First-principles data

W-Cu-Ga compound W2Cu3Ga8 in I-43d | DFT (r2SCAN) | average Bader charge of W: 0.06 e | average Bader charge of Cu: -0.26 e | average Bader charge of Ga: 0.08 e
Co-Ni-Pd compound Co2NiPd6 in Fmmm | DFT (r2SCAN) | average Bader charge of Co: 0.52 e | average Bader charge of Ni: 0.27 e | average Bader charge of Pd: -0.22 e
lithium scandium bromide Li3ScBr6 in C2 | r2SCAN+rVV10 | average Bader charge of Li: 0.91 e | average Bader charge of Sc: 1.93 e | average Bader charge of Br: -0.78 e
strontium scandium palladium antimonide Sr2ScPd3Sb4 in P-4m2 | DFT (r2SCAN) | average Bader charge of Sr: 1.44 e | average Bader charge of Sc: 1.52 e | average Bader charge of Pd: -0.75 e | average Bader charge of Sb: -0.54 e
Na2Lu3(TeO3)4I3 in P2/c | DFT (r2SCAN) | average Bader charge of Na: 0.88 e | average Bader charge of Lu: 2.30 e | average Bader charge of Te: 2.25 e | average Bader charge of I: -0.65 e | average Bader charge of O: -1.31 e
silver copper magnesium fluoride AgCuMgF6 in C2/c | r2SCAN+U | average Bader charge of Ag: 1.31 e | average Bader charge of Cu: 1.45 e | average Bader charge of Mg: 1.79 e | average Bader charge of F: -0.76 e
ordered Hg0.75Cd0.25S in I-42m | r2SCAN+rVV10 | average Bader charge of Hg: 0.59 e | average Bader charge of Cd: 0.93 e | average Bader charge of S: -0.68 e
lanthanum copper zirconium nitride LaCuZr2N4 in Cmcm | DFT (r2SCAN) | average Bader charge of La: 1.85 e | average Bader charge of Cu: 0.50 e | average Bader charge of Zr: 2.29 e | average Bader charge of N: -1.73 e
Sc-Co-Cu compound Sc6Co5Cu in Immm | DFT (r2SCAN) | average Bader charge of Sc: 1.44 e | average Bader charge of Co: -1.45 e | average Bader charge of Cu: -1.40 e
La-Ag compound La2Ag in I4/mmm | DFT (r2SCAN) | average Bader charge of La: 0.72 e | average Bader charge of Ag: -1.42 e
Zr-Ir-Ga compound ZrIrGa in Pnma | DFT (r2SCAN) | average Bader charge of Zr: 1.71 e | average Bader charge of Ir: -1.91 e | average Bader charge of Ga: 0.20 e
GaGeNY4 in Cmcm | DFT (r2SCAN) | average Bader charge of Y: 1.65 e | average Bader charge of Ga: -2.30 e | average Bader charge of Ge: -2.28 e | average Bader charge of N: -2.00 e
Zr-Zn compound Zr2Zn in I4/mcm | DFT (r2SCAN) | average Bader charge of Zr: 0.65 e | average Bader charge of Zn: -1.20 e
Ti12RhGa3 in P4/mmm | DFT (r2SCAN) | average Bader charge of Ti: 0.63 e | average Bader charge of Rh: -2.44 e | average Bader charge of Ga: -1.72 e
Rb2YbMgAs2 in P-4m2 | r2SCAN+rVV10 | average Bader charge of Rb: 0.71 e | average Bader charge of Yb: 1.31 e | average Bader charge of Mg: 1.51 e | average Bader charge of As: -2.12 e
AsKO3 in P-1 | DFT (r2SCAN) | average Bader charge of K: 0.89 e | average Bader charge of As: 2.76 e | average Bader charge of O: -1.22 e
lanthanum chromium nitride La2CrN4 in Pnma | DFT (r2SCAN) | average Bader charge of La: 1.97 e | average Bader charge of Cr: 1.74 e | average Bader charge of N: -1.42 e
At2BrY in C2/m | r2SCAN+rVV10 | average Bader charge of Y: 1.96 e | average Bader charge of At: -0.62 e | average Bader charge of Br: -0.72 e
AuSn2As in R-3m | DFT (r2SCAN) | average Bader charge of Au: -0.76 e | average Bader charge of Sn: 0.75 e | average Bader charge of As: -0.75 e
CCaO3 in P321 | DFT (r2SCAN) | average Bader charge of Ca: 1.67 e | average Bader charge of C: 2.37 e | average Bader charge of O: -1.35 e
Zr-Pt-Bi compound Zr2Pt9Bi in P4/mmm | DFT (r2SCAN) | average Bader charge of Zr: 1.97 e | average Bader charge of Pt: -0.54 e | average Bader charge of Bi: 0.93 e
Pd-In-Bi compound Pd6InBi in P4/mmm | DFT (r2SCAN) | average Bader charge of Pd: -0.26 e | average Bader charge of In: 0.84 e | average Bader charge of Bi: 0.72 e
calcium titanium platinum silicide Ca2TiPt4Si3 in P-4m2 | DFT (r2SCAN) | average Bader charge of Ca: 1.42 e | average Bader charge of Ti: 1.45 e | average Bader charge of Pt: -1.55 e | average Bader charge of Si: 0.64 e
lanthanum copper aluminum silicide LaCu2AlSi in P4/nmm | DFT (r2SCAN) | average Bader charge of La: 1.51 e | average Bader charge of Cu: -0.99 e | average Bader charge of Al: 0.97 e | average Bader charge of Si: -0.51 e